With AM05, we obtain for PtAgCu₃ in I4mm a density of states within about 0.4 eV of the Fermi level of 0.416 states/eV per atom.
With TASK, we obtain for CsAgRuBr₆ in P312 a largest spin moment on one atom of 1.312 μB.